- W2ReS5Se (Cm, #8), nanosheet, 1 layer: SOGGA (remark: doubtful) work function 4.1 eV